Q: What does r2SCAN give for Bi1 Pb1 Pd2 in #8?
A: The minimum palladium–lead bond distance d_min is 2.85 Å, the shortest Pd–Pd distance is 2.85 Å and the minimum palladium–bismuth bond distance d_min is 2.87 Å.